CdMnCl₄ (C2/m), freestanding sheet, 1 monolayer by DFT-LDA => net magnetic moment μ 0.83 Bohr magnetons per atom
Co, (001) film, about 10 Å thick, with Cu for the outermost Co by DFT (PBEsol) (remark: doubtful) => net magnetic moment μ 1.07 Bohr magnetons per atom